1. aqueous conversion of [Pb(C2H3O2)(OH)(H2O)] (pyramidal, with the ion at the apex, singlet, ligand bound by 2 carboxyl O) to [Pb(C2H3O2)(OH)(H2O)3] (pentagonal pyramidal, singlet, ligand bound by 2 carboxyl O), balanced by liquid water; ligand, in any protonation state: acetate: ωB97M-V/SMD//B3LYP-D4 with 12 explicit outer waters and a learned potential's vibrations (remark: not checked against measurements; unsure by about 10 kJ/mol) ΔG° at 25 °C 5.0 kJ/mol
2. the aqueous conversion of [Zr(C6H4NO2)(OH)3(H2O)] (distorted octahedral, singlet, ligand bound by 1 carboxyl O and 1 ring N) to [Zr(C6H4NO2)(OH)3(H2O)2] (octahedral, singlet, ligand bound by 1 carboxyl O), balanced by liquid water; ligand, in any protonation state: picolinate: r2SCAN-D4/SMD//B3LYP-D4 with no outer waters (remark: not checked against measurements) ΔG° at 25 °C 24.4 kJ/mol
3. the aqueous conversion of [Cr(SO4)2(H2O)4]⁻ (octahedral, quartet, ligand bound by 2 sulfuryl O) to [Cr(SO4)2(H2O)3]⁻ (octahedral, quartet, ligand bound by 3 sulfuryl O), balanced by liquid water; ligand, in any protonation state: sulfate: ωB97M-V/SMD//B3LYP-D4 with no outer waters (remark: not checked against measurements) ΔG° at 25 °C 3.4 kJ/mol
4. aqueous conversion of [Fe(C4H14N3)(OH)(H2O)3]³⁺ (octahedral, sextet, ligand bound by 2 amine N, protonated at amine N) to [Fe(C4H15N3)(OH)2(H2O)3]³⁺ (octahedral, sextet, ligand bound by 1 amine N, protonated at amine N ×2), balanced by liquid water; ligand, in any protonation state: diethylenetriamine: r2SCAN-D4/SMD//B3LYP-D4 with no outer waters (remark: not checked against measurements) ΔG° at 25 °C -15.8 kJ/mol
5. aqueous conversion of [Cr(NO3)(OH)(H2O)4]⁺ (octahedral, quartet, ligand bound by 1 O) to [Cr(NO3)(OH)(H2O)3]⁺ (octahedral, quartet, ligand bound by 2 O), balanced by liquid water; ligand, in any protonation state: nitrate: LC-ωPBE-D3(BJ)/SMD//B3LYP-D4 with no outer waters (remark: not checked against measurements; a structure keeps a stray imaginary mode) ΔG° at 25 °C 12.6 kJ/mol
6. the aqueous conversion of [Bi(C2H6NO)(C2H8NO)(H2O)4]³⁺ (distorted pentagonal bipyramidal, singlet, ligand bound by 1 alcohol O, 1 alcohol OH and 1 amine N, protonated at amine N and coordinated alcohol O) to [Bi(C2H7NO)(C2H8NO)(OH)(H2O)4]³⁺ (pentagonal bipyramidal, singlet, ligand bound by 1 alcohol O and 1 alcohol OH, protonated at amine N ×2 and coordinated alcohol O), balanced by liquid water; ligand, in any protonation state: ethanolamine: PBE0-D3(BJ)/SMD//B3LYP-D4 with no outer waters (remark: not checked against measurements) ΔG° at 25 °C 18.2 kJ/mol
7. aqueous conversion of [Ce(CO3)(H2O)7]⁺ (capped square antiprismatic, doublet, ligand bound by 2 O) to [Ce(HCO3)(OH)(H2O)5]⁺ (capped trigonal prismatic, doublet, ligand bound by 1 O, protonated at O), balanced by liquid water; ligand, in any protonation state: carbonate: LC-ωPBE-D3(BJ)/SMD//B3LYP-D4 with no outer waters (remark: not checked against measurements) ΔG° at 25 °C 16.5 kJ/mol
8. aqueous conversion of [Ti(C3H2O4)2(OH)2]²⁻ (octahedral, singlet, ligand bound by 4 carboxyl O) to [TiO(C3H2O4)2]²⁻ (square pyramidal, singlet, ligand bound by 4 carboxyl O), balanced by liquid water; ligand, in any protonation state: malonate: r2SCAN-D4/SMD//B3LYP-D4 with no outer waters (remark: not checked against measurements) ΔG° at 25 °C 10.0 kJ/mol
9. the aqueous conversion of [WO2(C2HO4)(C2O4)(H2O)]⁻ (distorted octahedral, singlet, ligand bound by 3 carboxyl O, protonated at carboxyl O) to [WO2(C2HO4)(C2O4)]⁻ (octahedral, singlet, ligand bound by 4 carboxyl O, protonated at carboxyl O), balanced by liquid water; ligand, in any protonation state: oxalate: LC-ωPBE-D3(BJ)/SMD//B3LYP-D4 with no outer waters (remark: not checked against measurements) ΔG° at 25 °C -14.6 kJ/mol
10. aqueous conversion of [Pb(CH2N5)(OH)(H2O)3] (roughly square pyramidal, singlet, ligand bound by 1 ring N) to [Pb(CH2N5)(OH)(H2O)2] (seesaw, singlet, ligand bound by 1 ring N), balanced by liquid water; ligand, in any protonation state: 5-aminotetrazolate: PBE0-D3(BJ)/SMD//B3LYP-D4 with no outer waters (remark: not checked against measurements) ΔG° at 25 °C -10.8 kJ/mol
11. aqueous conversion of [ZnI2(H2O)2] (tetrahedral, singlet) to [ZnI2(H2O)4] (octahedral, singlet), liquid water as the balancing species: ωB97M-V/SMD//B3LYP-D4 with 12 explicit outer waters and a learned potential's vibrations (remark: not checked against measurements; unsure by about 10 kJ/mol) ΔG° at 25 °C 1.0 kJ/mol
12. aqueous conversion of [MoO3(C6H5O3)(H2O)]⁻ (distorted octahedral, singlet, ligand bound by 1 carbonyl O and 1 phenolic O) to [MoO3(C6H5O3)]⁻ (trigonal bipyramidal, singlet, ligand bound by 1 carbonyl O and 1 phenolic O), balanced by liquid water; ligand, in any protonation state: maltolate: LC-ωPBE-D3(BJ)/SMD//B3LYP-D4 with no outer waters (remark: not checked against measurements) ΔG° at 25 °C -14.4 kJ/mol
13. the aqueous conversion of [Cr(C2H4NO2)(OH)(H2O)3]⁺ (octahedral, quartet, ligand bound by 1 amine N and 1 carboxyl O) to [Cr(C2H5NO2)(OH)2(H2O)3]⁺ (octahedral, quartet, ligand bound by 1 carboxyl O, protonated at amine N), balanced by liquid water; ligand, in any protonation state: glycinate: ωB97M-V/SMD//B3LYP-D4 with no outer waters (remark: not checked against measurements) ΔG° at 25 °C 29.6 kJ/mol
14. aqueous conversion of [Zr(C2H4NO2)(OH)2(H2O)3]⁺ (pentagonal bipyramidal, singlet, ligand bound by 1 amine N and 1 carboxyl O) to [Zr(C2H5NO2)(OH)3(H2O)]⁺ (octahedral, singlet, ligand bound by 2 carboxyl O, protonated at amine N), balanced by liquid water; ligand, in any protonation state: glycinate: PBE0-D3(BJ)/SMD//B3LYP-D4 with no outer waters (remark: not checked against measurements) ΔG° at 25 °C 2.3 kJ/mol
15. aqueous conversion of [Zn(CH2N5)(OH)(H2O)3] (distorted trigonal bipyramidal, singlet, ligand bound by 1 ring N) to [Zn(CH3N5)(OH)2(H2O)] (tetrahedral, singlet, ligand bound by 1 ring N, protonated at ring N), balanced by liquid water; ligand, in any protonation state: 5-aminotetrazolate: ωB97M-V/SMD//B3LYP-D4 with no outer waters (remark: not checked against measurements) ΔG° at 25 °C 11.9 kJ/mol
16. aqueous conversion of [Sr(C2H4NO2)(OH)(H2O)6] (distorted dodecahedral, singlet, ligand bound by 1 carboxyl O) to [Sr(C2H4NO2)(OH)(H2O)4] (octahedral, singlet, ligand bound by 1 carboxyl O), balanced by liquid water; ligand, in any protonation state: glycinate: LC-ωPBE-D3(BJ)/SMD//B3LYP-D4 with no outer waters (remark: not checked against measurements) ΔG° at 25 °C -1.9 kJ/mol
17. aqueous conversion of [Sn(C3H3O4)(H2O)3]⁺ (distorted seesaw, singlet, ligand bound by 1 carboxyl O, protonated at carboxyl O) to [Sn(C3H3O4)(H2O)2]⁺ (seesaw, singlet, ligand bound by 2 carboxyl O, protonated at carboxyl O), balanced by liquid water; ligand, in any protonation state: malonate: r2SCAN-D4/SMD//B3LYP-D4 with no outer waters (remark: not checked against measurements) ΔG° at 25 °C 10.0 kJ/mol
18. aqueous conversion of [Pb(C2HO4)(H2O)2]⁺ (distorted seesaw, singlet, ligand bound by 2 carboxyl O, protonated at carboxyl O) to [Pb(C2HO4)(H2O)4]⁺ (square pyramidal, singlet, ligand bound by 1 carboxyl O, protonated at carboxyl O), balanced by liquid water; ligand, in any protonation state: oxalate: LC-ωPBE-D3(BJ)/SMD//B3LYP-D4 with no outer waters (remark: not checked against measurements) ΔG° at 25 °C 23.3 kJ/mol
19. aqueous conversion of [Fe(C2H5O7P2)(H2O)4]⁻ (octahedral, quintet, ligand bound by 2 phosphoryl O, protonated at alcohol O and phosphoryl O) to [Fe(C2H5O7P2)(H2O)3]⁻ (trigonal bipyramidal, quintet, ligand bound by 2 phosphoryl O, protonated at alcohol O and phosphoryl O), balanced by liquid water; ligand, in any protonation state: 1-hydroxyethane-1,1-diphosphonate: r2SCAN-D4/SMD//B3LYP-D4 with no outer waters (remark: not checked against measurements) ΔG° at 25 °C 19.6 kJ/mol
20. aqueous conversion of [Ce(C3H3O4)(H2O)7]³⁺ (tricapped trigonal prismatic, singlet, ligand bound by 2 carboxyl O, protonated at carboxyl O) to [Ce(C3H3O4)(H2O)8]³⁺ (tricapped trigonal prismatic, singlet, ligand bound by 1 carboxyl O, protonated at carboxyl O), balanced by liquid water; ligand, in any protonation state: malonate: r2SCAN-D4/SMD//B3LYP-D4 with no outer waters (remark: not checked against measurements) ΔG° at 25 °C 2.8 kJ/mol
21. aqueous conversion of [TaOF2(OH)2(H2O)]⁻ (distorted octahedral, singlet) to [TaOF2(OH)2]⁻ (square pyramidal, singlet), liquid water as the balancing species: PBE0-D3(BJ)/SMD//B3LYP-D4 with no outer waters (remark: not checked against measurements) ΔG° at 25 °C 2.2 kJ/mol
22. the aqueous conversion of [Fe(C2H8N2)3]³⁺ (octahedral, doublet, ligand bound by 6 amine N) to [Fe(C2H8N2)2(C2H9N2)(OH)]³⁺ (octahedral, doublet, ligand bound by 5 amine N, protonated at amine N), balanced by liquid water; ligand, in any protonation state: ethylenediamine: PBE0-D3(BJ)/SMD//B3LYP-D4 with no outer waters (remark: not checked against measurements) ΔG° at 25 °C 30.5 kJ/mol
23. aqueous conversion of [Ce(C2H4NO2)2(OH)(H2O)3] (dodecahedral, doublet, ligand bound by 2 amine N and 2 carboxyl O) to [Ce(C2H4NO2)2(OH)(H2O)2] (pentagonal bipyramidal, doublet, ligand bound by 2 amine N and 2 carboxyl O), balanced by liquid water; ligand, in any protonation state: glycinate: r2SCAN-D4/SMD//B3LYP-D4 with no outer waters (remark: not checked against measurements; Ce's f orbital was held fixed, which can move it by several kJ/mol) ΔG° at 25 °C -2.0 kJ/mol
24. aqueous conversion of [Te(HO2)(OH)3] (seesaw, singlet, ligand bound by 1 O, protonated at O) to [Te(HO2)(OH)3(H2O)] (square pyramidal, singlet, ligand bound by 1 O, protonated at O), balanced by liquid water; ligand, in any protonation state: peroxide: r2SCAN-D4/SMD//B3LYP-D4 with no outer waters (remark: not checked against measurements) ΔG° at 25 °C 6.3 kJ/mol